{"formula": "anti-PbCl2-type Cs2Se", "xc": "r²SCAN+rVV10", "bulk elastic modulus [GPa]": 14}